Simulation summary

monoclinic HfO2, barium incorporated on the hafnium sublattice neighboring hydrogen at an interstitial site, -3 charge state, on the oxygen site with 3 hafnium neighbors between 2.04 and 2.14 Å
functional: r2SCAN
remark: such values missed their lab check, which had only other elements; the frozen core may make Hf's shifts 10 to 20% too large
Hf 4f initial-state CLS (binding-energy scale, perfect-crystal reference) of one atom at a distance of 2.1 Å from the defect centre: -0.90 eV
Hf 4f initial-state CLS (binding-energy scale, perfect-crystal reference) of one atom at a distance of 2.4 Å from the defect centre: -0.68 eV
Hf 4f initial-state CLS (binding-energy scale, perfect-crystal reference) of one atom at a distance of 3.4 Å from the defect centre: -0.39 eV
Hf 4f initial-state CLS (binding-energy scale, perfect-crystal reference) of one atom at a distance of 3.6 Å from the defect centre: -0.50 eV